Formula; Case; Functional; Shortest bond from adsorbate Nb to surface Cu [Å]; Shortest bond from adsorbate O to surface Cu [Å]; Largest change in Nb-O bond length on adsorption [Å]; Largest change in C-O bond length on adsorption [Å]; Largest change in C-H bond length on adsorption [Å]
Nb(OEt)5 adsorbed on bare Cu(111); coverage 0.67 per nm², intact; r2SCAN+rVV10; 2.98; 2.03; 0.110; 0.024; 0.010